Calculated properties

## TiSiO4 (P2)
SCAN results
electron effective mass m*: 1.77 m₀

## ScInN2 (R-3m)
DFT (LDA) results
electron effective mass m*: 0.70 m₀